formula & space group & case & method & remark & result \\
\hline
AuPd$_3$Mg$_4$ & R-3m, no. 166 & neutral Va$_{Mg}$ (14-fold site), 32 atoms/cell & r2SCAN meta-GGA & - & density of states N(E) averaged over approximately E$_F$ ± 0.4 eV 0.334 states/eV per atom \\
NiBi & Cmcm & (100) surface, 9.2 Å film & HSE06 hybrid DFT & doubtful & work function 4.5 eV \\